{"compound": "cubic Ca3PCl3", "method": "GGA-PBEsol", "static permittivity": 10.5}
{"compound": "copper manganese vanadium oxide (Cu2MnV3O8)", "space_group": "P31c, No. 159", "method": "PBE+U", "volume [Å³/atom]": 11.1}
{"compound": "hafnium titanium oxide (HfTiO4)", "space_group": "I-4m2, No. 119", "system": "(001) biaxial strain, ε = +1%", "method": "PET-OMat-S (machine-learned potential)", "volume [Å³/atom]": 13.0}
{"compound": "zinc lutetium sulfide (ZnLu2S4)", "system": "two-dimensional structure", "method": "GGA-PBEsol", "remark": "doubtful: the smearing may have much effect on the result", "ionization energy [eV]": 6.26}
{"compound": "Pb2 Se1 Te1", "space_group": "R-3m, No. 166", "system": "(0001) biaxial strain, ε = +0.5%", "method": "PET-OMat-S (machine-learned potential)", "energy relative to the unstrained cell [meV/atom]": 0.226, "mean in-plane stress, positive in tension [GPa]": 0.236}
{"compound": "Fe3 Ge5 K2 O14", "space_group": "P-1, No. 2", "method": "r2SCAN meta-GGA", "net moment [μB/atom]": 0.17}
{"compound": "chalcopyrite LiInS2", "method": "revPBE", "energy of formation [eV/atom]": -0.92}
{"compound": "CoNiCu2 intermetallic", "space_group": "Pmm2, No. 25", "system": "ε_[100] = -1%, uniaxial", "method": "GGA-PBE", "lattice constant a [Å]": 2.489, "lattice constant b [Å]": 3.580, "lattice constant c [Å]": 10.16, "density [g/cm³]": 8.975, "mean distance to the nearest neighbour [Å]": 2.469, "shortest distance from Cu to its first shell of neighbours [Å]": 2.489}
{"compound": "TaSn2ReS8", "space_group": "P2/m", "method": "DFT-LDA", "remark": "doubtful: it includes the strain energy of another functional's geometry", "energy of formation [eV/atom]": -0.60}
{"compound": "Ge1 Hf1 O4", "space_group": "Cmmm, No. 65", "system": "fixed TiGeO4 cell", "method": "HSE06 hybrid DFT", "calculated band gap [eV]": 3.65}
{"compound": "Al2NP", "space_group": "P3m1", "system": "-2% biaxial strain in the (11-20) plane", "method": "GGA-PBE", "lowest optical phonon at the zone centre (negative if imaginary) [cm⁻¹]": 142.5}
{"compound": "Co3Au5 intermetallic", "space_group": "P4mm, No. 99", "method": "PET-OMat-S (machine-learned potential)", "energy of formation [eV/atom]": 0.13}
{"compound": "Ge1 Se1", "system": "two-dimensional structure, uniaxial strain of +3% parallel to the shortest primitive vector", "method": "GGA-PBEsol", "ionization energy [eV]": 4.45}
{"compound": "Al3 As3 N8", "space_group": "Pm, No. 6", "method": "PET-OMat-S (machine-learned potential)", "lowest optical phonon at the zone centre (negative if imaginary) [cm⁻¹]": 94.26}
{"compound": "NbW", "space_group": "Cmmm", "system": "-1.5% uniaxial strain along [010]", "method": "GGA-PBE", "lowest optical phonon at the zone centre (negative if imaginary) [cm⁻¹]": 157.6}
{"compound": "titanium platinum selenide (TiPtSe4)", "space_group": "P-3m1, No. 164", "method": "rev-vdW-DF2", "remark": "doubtful: it includes the strain energy of another functional's geometry", "energy of formation [eV/atom]": -0.74}
{"compound": "SrHf5 intermetallic", "space_group": "P2/m, No. 10", "method": "r2SCAN meta-GGA", "lattice constant a [Å]": 6.122, "lattice constant b [Å]": 3.180, "lattice constant c [Å]": 7.812, "density [g/cm³]": 10.76, "mean distance to the nearest neighbour [Å]": 3.055, "β of the conventional cell [°]": 96.14}
{"compound": "Ge1 O8 Si2 Zr1", "space_group": "C2, No. 5", "method": "PW91", "remark": "doubtful", "hole mass (harmonic mean over directions) [m_e]": 3.229}
{"compound": "wurtzite MgO", "space_group": "P63mc", "system": "+2% biaxial strain in the (10-10) plane, other dimensions held", "method": "rigid-ion Morse (force field)", "energy relative to the unstrained cell [meV/atom]": 7.066, "mean in-plane stress, positive in tension [GPa]": 4.516}
{"compound": "TaNbCN", "space_group": "R-3m", "system": "R-3m order with 25% unlike pairs", "method": "GGA-PBEsol", "density of states within about 0.4 eV of the Fermi level [states/eV per atom]": 0.310}
{"compound": "Ba1 Co1 Ge2 O6", "space_group": "C2/c, No. 15", "method": "PBE+U", "energy of formation [eV/atom]": -2.25}
{"compound": "As3Sb", "space_group": "Pm", "system": "at 1 GPa", "method": "GGA-PBEsol", "lowest optical phonon at the zone centre (negative if imaginary) [cm⁻¹]": 62.30}
{"compound": "niobium molybdenum silicide (NbMoSi4)", "space_group": "Cmmm, No. 65", "method": "RPBE", "remark": "doubtful: it includes the strain energy of another functional's geometry", "energy of formation [eV/atom]": -0.43}
{"compound": "strontium titanium ruthenium oxide (Sr2TiRuO6)", "space_group": "I4/m, No. 87", "method": "GGA-PBE", "density of states within about 0.2 eV of the Fermi level [states/eV per atom]": 0.247, "spin polarisation near the Fermi level [%]": -80.97, "largest spin moment on one atom [μB]": 1.372}